Computed values

single Mn adatom on the Rh(111) surface
functional: transition-state theory on r2SCAN+rVV10 with PBEsol's prefactor
remark: this method missed its lab check on barriers; the slab's magnetism may be an artefact; only a scale, as the barrier is under 3 kT
hop frequency per pathway in the easiest direction at 250 °C: 1.8e+11 s⁻¹
hop frequency per pathway in the easiest direction at 400 °C: 3.1e+11 s⁻¹

single Zn adatom on the Os(0001) surface
functional: transition-state theory on PBEsol with r2SCAN+rVV10's prefactor
remark: the same calculation in r2SCAN+rVV10 missed its lab check on barriers; only a scale, as the barrier is under 3 kT
hop frequency per pathway in the easiest direction at 250 °C: 1.1e+11 s⁻¹
hop frequency per pathway in the easiest direction at 400 °C: 2.2e+11 s⁻¹

isolated Mg adatom on O-terminated TiN(111) (a full O monolayer in place of the next N layer)
functional: transition-state theory on r2SCAN+rVV10
remark: this method missed its lab check on barriers; an idealized termination
hop frequency per pathway in the easiest direction at 25 °C: 47 s⁻¹
hop frequency per pathway in the easiest direction at 100 °C: 9300 s⁻¹
hop frequency per pathway in the easiest direction at 250 °C: 3.9e+06 s⁻¹
hop frequency per pathway in the easiest direction at 400 °C: 1.1e+08 s⁻¹

isolated Ti adatom on Au(111) under 1.5% biaxial compressive strain
functional: transition-state theory on RPBE with r2SCAN+rVV10's prefactor
remark: not checked against measurements; the adatom is metastable, as it's lower once it enters or rearranges the surface; only a scale, as the barrier is under 3 kT
hop frequency per pathway in the easiest direction at 25 °C: 8.7e+11 s⁻¹
hop frequency per pathway in the easiest direction at 100 °C: 1.1e+12 s⁻¹
hop frequency per pathway in the easiest direction at 250 °C: 1.4e+12 s⁻¹
hop frequency per pathway in the easiest direction at 400 °C: 1.6e+12 s⁻¹

one Pd atom adsorbed on bare NiSi(010) (Pnma, b < a and b < c)
functional: transition-state theory on rev-vdW-DF2 with r2SCAN+rVV10's prefactor
remark: the same calculation in r2SCAN+rVV10 missed its lab check on barriers; probably depends on the cell's size; the thin slab distorts; the surface is metastable, as it has a lower form
hop frequency per pathway in the easiest direction at 25 °C: 13000 s⁻¹
hop frequency per pathway in the easiest direction at 100 °C: 640000 s⁻¹
hop frequency per pathway in the easiest direction at 250 °C: 5.4e+07 s⁻¹
hop frequency per pathway in the easiest direction at 400 °C: 6.4e+08 s⁻¹

single Pt adatom on monolayer MoS2 under 3% of biaxial tension
functional: transition-state theory on PBEsol with r2SCAN+rVV10's prefactor
remark: the same calculation in r2SCAN+rVV10 missed its lab check on barriers
hop frequency per pathway in the easiest direction at 25 °C: 3.9 s⁻¹
hop frequency per pathway in the easiest direction at 100 °C: 890 s⁻¹
hop frequency per pathway in the easiest direction at 250 °C: 430000 s⁻¹
hop frequency per pathway in the easiest direction at 400 °C: 1.3e+07 s⁻¹

single iron adatom supported on monolayer SnS2 in the 1T phase
functional: transition-state theory on r2SCAN+rVV10
remark: this method missed its lab check on barriers; the search for paths was incomplete; may depend on the cell and k-mesh
hop frequency per pathway in the easiest direction at 25 °C: 0.23 s⁻¹
hop frequency per pathway in the easiest direction at 100 °C: 120 s⁻¹
hop frequency per pathway in the easiest direction at 250 °C: 140000 s⁻¹
hop frequency per pathway in the easiest direction at 400 °C: 7.2e+06 s⁻¹

a single Pd adatom on bare TiC(100)
functional: transition-state theory on RPBE with r2SCAN+rVV10's prefactor
remark: the same calculation in r2SCAN+rVV10 missed its lab check on barriers
hop frequency per pathway in the easiest direction at 25 °C: 1.5e+07 s⁻¹
hop frequency per pathway in the easiest direction at 100 °C: 1.2e+08 s⁻¹
hop frequency per pathway in the easiest direction at 250 °C: 1.4e+09 s⁻¹
hop frequency per pathway in the easiest direction at 400 °C: 5.1e+09 s⁻¹

single Nb adatom on the Ir(100) surface
functional: transition-state theory on r2SCAN+rVV10
remark: this method missed its lab check on barriers
hop frequency per pathway in the easiest direction at 25 °C: 5.8e-10 s⁻¹
hop frequency per pathway in the easiest direction at 100 °C: 1.3e-05 s⁻¹
hop frequency per pathway in the easiest direction at 250 °C: 1.2 s⁻¹
hop frequency per pathway in the easiest direction at 400 °C: 680 s⁻¹

a single Ti adatom on Zn(0001)
functional: transition-state theory on r2SCAN+rVV10
remark: this method missed its lab check on barriers; functionals disagree on its spin
hop frequency per pathway in the easiest direction at 25 °C: 4.8e+08 s⁻¹
hop frequency per pathway in the easiest direction at 100 °C: 3.3e+09 s⁻¹
hop frequency per pathway in the easiest direction at 250 °C: 3e+10 s⁻¹
hop frequency per pathway in the easiest direction at 400 °C: 1e+11 s⁻¹

a single In adatom on bare NiAl(110)
functional: transition-state theory on r2SCAN+rVV10
remark: this method missed its lab check on barriers; only a scale, as the barrier is under 3 kT
hop frequency per pathway in the easiest direction at 25 °C: 2.4e+11 s⁻¹
hop frequency per pathway in the easiest direction at 100 °C: 3.5e+11 s⁻¹
hop frequency per pathway in the easiest direction at 250 °C: 5.3e+11 s⁻¹
hop frequency per pathway in the easiest direction at 400 °C: 6.6e+11 s⁻¹

single Mn adatom on the Nb(100) surface
functional: transition-state theory on r2SCAN+rVV10
remark: this method missed its lab check on barriers; functionals disagree on its spin
hop frequency per pathway in the easiest direction at 25 °C: 0.010 s⁻¹
hop frequency per pathway in the easiest direction at 100 °C: 8.5 s⁻¹
hop frequency per pathway in the easiest direction at 250 °C: 18000 s⁻¹
hop frequency per pathway in the easiest direction at 400 °C: 1.3e+06 s⁻¹

single H adatom on one-layer MoTe2
functional: transition-state theory on r2SCAN+rVV10
remark: this method missed its lab check on barriers; the program warned about an electronic state; may depend on the cell and k-mesh
hop frequency per pathway in the easiest direction at 25 °C: 1.7e-05 s⁻¹
hop frequency per pathway in the easiest direction at 100 °C: 0.067 s⁻¹
hop frequency per pathway in the easiest direction at 250 °C: 870 s⁻¹
hop frequency per pathway in the easiest direction at 400 °C: 170000 s⁻¹

one Co adatom on 0.25 ML C/Cu(100)
functional: transition-state theory on r2SCAN+rVV10
remark: not checked against measurements; the added element's arrangement is assumed
hop frequency per pathway in the easiest direction at 25 °C: 3.4e+08 s⁻¹
hop frequency per pathway in the easiest direction at 100 °C: 2.3e+09 s⁻¹
hop frequency per pathway in the easiest direction at 250 °C: 2e+10 s⁻¹
hop frequency per pathway in the easiest direction at 400 °C: 6.5e+10 s⁻¹

single P adatom on the Ni(100) surface
functional: transition-state theory on RPBE
remark: the same calculation in r2SCAN+rVV10 missed its lab check on barriers
hop frequency per pathway in the easiest direction at 25 °C: 5.9e-09 s⁻¹
hop frequency per pathway in the easiest direction at 100 °C: 0.00010 s⁻¹
hop frequency per pathway in the easiest direction at 250 °C: 6.5 s⁻¹
hop frequency per pathway in the easiest direction at 400 °C: 3100 s⁻¹

Co monomer on Mo(110) with a quarter of the first-layer atoms replaced by Pd
functional: transition-state theory on PBEsol with r2SCAN+rVV10's prefactor
remark: not checked against measurements; functionals disagree on its spin; the added element's arrangement is assumed
hop frequency per pathway in the easiest direction at 25 °C: 0.0022 s⁻¹
hop frequency per pathway in the easiest direction at 100 °C: 2.4 s⁻¹
hop frequency per pathway in the easiest direction at 250 °C: 7100 s⁻¹
hop frequency per pathway in the easiest direction at 400 °C: 600000 s⁻¹